Computed values

The reaction O-H* + Hf(NMe2)4 → O-Hf(NMe2)3* + HNMe2 (Hf(NMe2)4 = tetrakis(dimethylamido)hafnium) at a full inhibitor layer of butyl(dimethylamino)dimethylsilane (bound by SiMe2(nBu)(NMe2) + H* → SiC6H15* + C2H7N; 2.5 per nm²) on amorphous HfO₂ film surface with an areal OH density of 6.7/nm² (1.19 nm² surface unit cell) was studied in r2SCAN+rVV10 (remark: not checked against measurements; a surface atom is drawn up, over an unknown barrier; one patch of a glass that a learned potential made), where its final-state energy with products adsorbed, relative to reactants at infinite separation equals 1.24 eV.